Computed values

| Formula | Space group | System | Theory | Calculated electronic band gap [eV] |
|---|---|---|---|---|
| SnGe₄Se₅ | Immm, orthorhombic | - | DFT-PBEsol | 0.00 |
| BeHgZn2Te4 | R3m | - | BEEF-vdW | 0.35 |
| MnCo₂Sn | Fm3̄m, cubic | (111) in-plane biaxial strain of +1.5% | PBEsol+SOC | 0.00 |
| C₂H₅O₃Re | P2₁/c, monoclinic | pressurized to 4.5 GPa | HSE06+D3 | 4.77 |
| C₂₄H₁₈N₆ | P1̄, triclinic | pressurized to 0.5 GPa | r2SCAN+rVV10 | 0.19 |
| KNaCdSnS₄ | I4̄, tetragonal | - | TASK | 3.62 |
| CaC₂ | I4/mmm, tetragonal | pressurized to 8 GPa | DFT-PBEsol | 0.55 |
| In2C3P6 | Cmmm | - | HSE12s | 0.00 |